Calculated properties

Compound	Case	Method	Remark	Result
polar o-phase (Pca21) ZrO2 (101) film with 8 layers of metal ions and vacuum on both sides	polar c axis, Cl⁻ adsorption on the positive face and H⁺ adsorption on the negative face, 1 of each per 37 Å² surface cell	r2SCAN+rVV10	not checked against measurements	mean cation–anion bond length in cation layer 1 (numbered from the positively polarized face) 2.119 Å; mean cation–anion bond length in cation layer 2 (numbered from the positively polarized face) 2.163 Å; mean cation–anion bond length in cation layer 3 (numbered from the positively polarized face) 2.150 Å; mean cation–anion bond length in cation layer 4 (numbered from the positively polarized face) 2.151 Å; mean cation–anion bond length in cation layer 5 (numbered from the positively polarized face) 2.148 Å; mean cation–anion bond length in cation layer 6 (numbered from the positively polarized face) 2.147 Å
unsupported 3-cation-layer HfO2 (111) slab cleaved from the monoclinic P21/c phase	pristine surfaces, 2D lattice optimized, areas of the initial as-cut cell	r2SCAN+rVV10	not checked against measurements	⟨d_bond⟩ in cation layer 1 from the surface (both faces averaged) 2.086 Å; ⟨d_bond⟩ in cation layer 2 from the surface (both faces averaged) 2.103 Å